Computed values

## non-crystalline Ga₂O₃, Ga atom (neighbours O at 1.85, 1.85 and 1.89 Å; nearest metal Ga at 2.82 Å; 1.41 Å from the defect) with the most spin in its sphere at an O vacancy with one H 2.9 Å away (charge 0; as H on metal; the missing O was bonded to 3 Ga; the metals nearest to the vacant site are Ga at 1.4 Å, Ga at 1.8 Å, Ga at 2.6 Å, Ga at 3.4 Å and Ga at 3.5 Å)
HSE06 on r2SCAN geometries results
remark: a learned potential made the glass; this form is never the stable one in HSE06
net s spin on the atom (in its PAW sphere): 0.115 electrons
net p spin on the atom (in its PAW sphere): 0.111 electrons
net d spin on the atom (in its PAW sphere): 0.011 electrons

## amorphous InGaZnO_x (In/Ga/Zn molar ratio 4/1/1), In atom (neighbours O at 2.08, 2.11, 2.11 and 2.24 Å; nearest metal Ga at 2.66 Å; 3.11 Å from the defect) at an O vacancy holding one H (charge 0; as H on metal; the missing O was bonded to 3 In; nearest metals In at 1.9 Å, In at 2.3 Å, In at 2.8 Å, In at 3.1 Å and Ga at 3.1 Å)
HSE06 on r2SCAN geometries results
remark: a learned potential made the glass; the structure isn't a minimum in HSE06; this form is never the stable one in HSE06
net s spin on the atom (in its PAW sphere): 0.080 electrons
net p spin on the atom (in its PAW sphere): 0.053 electrons
net d spin on the atom (in its PAW sphere): 0.015 electrons

## non-crystalline InGaZnO₄, O atom (neighbours Ga at 1.88 Å (which has 3 O), Zn at 1.97 Å (4 O), Zn at 2.03 Å (5 O), In at 2.20 Å (5 O); 3.29 Å from the defect) at an O vacancy holding one H (charge 0; as H on metal; the missing O was bonded to 1 In, 1 Ga and 2 Zn; nearest metals Zn at 2.0 Å, Zn at 2.0 Å, Ga at 2.5 Å, In at 2.6 Å and Ga at 3.3 Å)
HSE06 on r2SCAN geometries results
remark: a learned potential made the glass; this form is never the stable one in HSE06
net s spin on the atom (in its PAW sphere): 0.007 electrons
net p spin on the atom (in its PAW sphere): 0.047 electrons

## amorphous Ga-Zn oxide (Ga:Zn = 5:1), O atom (neighbours Ga at 1.80 Å (which has 3 O), Ga at 1.91 Å (5 O), Ga at 1.95 Å (5 O); 3.27 Å from the defect) at an O vacancy holding one H (charge 0; as H on metal; the missing O was bonded to 2 Ga and 1 Zn; nearest metals Ga at 1.6 Å, Ga at 1.9 Å, Zn at 2.3 Å, Ga at 3.0 Å and Ga at 3.3 Å)
DFT-r2SCAN results
remark: a learned potential made the glass; this form is never the stable one in HSE06
net s spin on the atom (in its PAW sphere): 0.005 electrons
net p spin on the atom (in its PAW sphere): 0.049 electrons

## amorphous oxide of In and Ga in the atomic ratio 1:2, Ga atom (neighbours O at 1.81, 1.85 and 1.90 Å; H at 1.58 Å; nearest metal In at 2.95 Å; 1.58 Å from the defect) at an O vacancy holding one H (charge 0; as H on metal; the missing O was bonded to 1 In and 3 Ga; nearest metals Ga at 1.4 Å, Ga at 2.2 Å, In at 2.3 Å, Ga at 2.7 Å and Ga at 3.3 Å)
LAK on r2SCAN geometries results
remark: a learned potential made the glass; it may ionize in a larger cell; this form is never the stable one in HSE06
net s spin on the atom (in its PAW sphere): 0.047 electrons
net p spin on the atom (in its PAW sphere): 0.047 electrons
net d spin on the atom (in its PAW sphere): 0.000 electrons

## amorphous oxide of Ga and Zn in the atomic ratio 1:2, Zn atom (neighbours O at 1.93, 2.00 and 2.01 Å; H at 1.82 Å; nearest metal Ga at 2.92 Å; 1.56 Å from the defect) at an O vacancy holding one H (charge 0; as H on metal; the missing O was bonded to 2 Ga and 1 Zn; nearest metals Zn at 1.6 Å, Ga at 2.0 Å, Ga at 2.6 Å, Ga at 3.2 Å and Zn at 3.2 Å)
HSE06 on r2SCAN geometries results
remark: a learned potential made the glass; it may ionize in a larger cell; this form is never the stable one in HSE06
net s spin on the atom (in its PAW sphere): 0.004 electrons
net p spin on the atom (in its PAW sphere): 0.003 electrons
net d spin on the atom (in its PAW sphere): 0.001 electrons

## amorphous InGaZnO_x (In/Ga/Zn molar ratio 1/2/1), H atom (neighbours Zn at 1.80 Å (which has 4 O), In at 1.97 Å (5 O), In at 2.34 Å (5 O); nearest O at 2.27 and 2.35 Å) at an O vacancy holding one H (charge 0; as H on metal; the missing O was bonded to 1 In, 2 Ga and 1 Zn; nearest metals Ga at 1.8 Å, In at 1.9 Å, Zn at 2.6 Å, Ga at 2.6 Å and In at 3.6 Å)
LAK on r2SCAN geometries results
remark: a learned potential made the glass; this form is never the stable one in HSE06
net s spin on the atom (in its PAW sphere): 0.026 electrons

## amorphous In-Ga oxide (In:Ga = 1:5), O atom (neighbours Ga at 1.89 Å (which has 3 O), Ga at 1.90 Å (4 O), Ga at 1.92 Å (4 O); 2.17 Å from the defect) at an O vacancy holding one H (charge 0; as H on metal; the missing O was bonded to 1 In and 2 Ga; nearest metals Ga at 1.7 Å, In at 1.9 Å, Ga at 2.3 Å, Ga at 3.3 Å and In at 3.4 Å)
HSE06 on r2SCAN geometries results
remark: a learned potential made the glass; this form is never the stable one in HSE06
net s spin on the atom (in its PAW sphere): 0.010 electrons
net p spin on the atom (in its PAW sphere): 0.044 electrons

## amorphous InGaZnO_x (In/Ga/Zn molar ratio 3/1/1), O atom (neighbours Ga at 1.90 Å (which has 5 O), Ga at 1.90 Å (4 O), In at 2.09 Å (4 O); 4.33 Å from the defect) at an O vacancy holding one H (charge 0; as H on metal; the missing O was bonded to 1 In and 3 Zn; nearest metals Zn at 2.0 Å, Zn at 2.0 Å, In at 2.2 Å, Zn at 2.8 Å and In at 3.0 Å)
HSE06 on r2SCAN geometries results
remark: a learned potential made the glass; it may ionize in a larger cell; this form is never the stable one in HSE06
net s spin on the atom (in its PAW sphere): 0.008 electrons
net p spin on the atom (in its PAW sphere): 0.036 electrons

## amorphous InGaZnO_x (In/Ga/Zn molar ratio 2/3/1), O atom (neighbours Ga at 1.85 Å (which has 4 O), In at 2.09 Å (5 O), In at 2.21 Å (5 O); 2.16 Å from the defect) at an O vacancy (charge +1; the missing O was bonded to 1 In and 2 Ga; nearest metals Ga at 1.8 Å, In at 2.0 Å, Ga at 2.2 Å, Zn at 3.0 Å and In at 3.2 Å)
LAK on r2SCAN geometries results
remark: a learned potential made the glass; this form is never the stable one in HSE06
net s spin on the atom (in its PAW sphere): 0.006 electrons
net p spin on the atom (in its PAW sphere): 0.064 electrons

## amorphous oxide of In and Zn in the atomic ratio 2:1, In atom (neighbours O at 2.10, 2.13, 2.14, 2.14 and 2.15 Å; nearest metal Zn at 3.07 Å; 4.04 Å from the defect) at an O vacancy with one H 2.6 Å away (charge 0; as H on metal; the missing O was bonded to 3 In and 1 Zn; the metals nearest to the vacant site are In at 1.8 Å, Zn at 1.9 Å, In at 2.2 Å, In at 2.7 Å and In at 3.4 Å)
HSE06 on r2SCAN geometries results
remark: a learned potential made the glass; the structure isn't a minimum in HSE06; it may ionize in a larger cell; this form is never the stable one in HSE06
net s spin on the atom (in its PAW sphere): 0.003 electrons
net p spin on the atom (in its PAW sphere): 0.000 electrons
net d spin on the atom (in its PAW sphere): 0.001 electrons

## amorphous Ga-Zn oxide (Ga:Zn = 2:1), Ga atom (neighbours O at 1.83, 1.87 and 1.89 Å; nearest metal Zn at 2.75 Å; 1.82 Å from the defect) with the most spin in its sphere at an O vacancy (charge +1; the missing O was bonded to 2 Ga and 1 Zn; nearest metals Ga at 1.8 Å, Zn at 1.9 Å, Ga at 2.2 Å, Ga at 2.7 Å and Zn at 3.3 Å)
LAK on r2SCAN geometries results
remark: a learned potential made the glass; this form is never the stable one in HSE06
net s spin on the atom (in its PAW sphere): 0.117 electrons
net p spin on the atom (in its PAW sphere): 0.116 electrons
net d spin on the atom (in its PAW sphere): 0.008 electrons

## amorphous oxide of In and Zn in the atomic ratio 5:1, In atom (neighbours O at 2.04, 2.08, 2.08 and 2.18 Å; H at 2.43 Å; nearest metal In at 2.99 Å; 2.21 Å from the defect) at an O vacancy holding one H (charge 0; as H on metal; the missing O was bonded to 3 In; nearest metals In at 2.1 Å, In at 2.1 Å, In at 2.2 Å, In at 3.1 Å and Zn at 3.5 Å)
DFT-r2SCAN results
remark: a learned potential made the glass; the structure isn't a minimum in HSE06; it may ionize in a larger cell; this form is never the stable one in HSE06
net s spin on the atom (in its PAW sphere): 0.023 electrons
net p spin on the atom (in its PAW sphere): 0.025 electrons
net d spin on the atom (in its PAW sphere): 0.015 electrons

## amorphous Ga-Zn oxide (Ga:Zn = 1:1), H atom (neighbours Ga at 1.63 Å (which has 3 O), Ga at 2.03 Å (3 O); nearest O at 2.85 and 2.93 Å) at an O vacancy holding one H (charge 0; as H on metal; the missing O was bonded to 3 Ga; nearest metals Ga at 1.9 Å, Ga at 2.0 Å, Ga at 2.4 Å, Zn at 2.9 Å and Zn at 3.4 Å)
LAK on r2SCAN geometries results
remark: a learned potential made the glass; it may ionize in a larger cell; this form is never the stable one in HSE06
net s spin on the atom (in its PAW sphere): -0.014 electrons